PBEsol ΔSCF on r²SCAN+rVV10 geometries run on clean W(110), surface W atom (bonded to 10 W, and to F of the adsorbate; 0.1 Å above the adsorbate-free surface's top heavy atom; one of 4 alike) beside reacted F2 (split into 2 × F (on W)), coverage = 0.88/nm2 (remark: its lab check passed, but had no case like this; other products may be lower) finished: core-level W 4f7/2 binding energy (from the Fermi level, calibrated to one measured line) = 31.44 eV, core-level W 4f7/2 binding-energy shift (relative to the substrate's own line) = 0.05 eV